When an interstitial O2 molecule in amorphous InGaZnO4 (cooled at 3 K/ps) (at a site beside a void where it rests at charge 0 as a triplet O2 molecule, with O bonded to In at 2.58 Å, and O bonded to no metal) is calculated with DFT-r2SCAN (remark: a learned potential made the glass; not checked against measurements, and a related check on crystals missed; one site in one model), the effective U of the defect is 0.26 eV.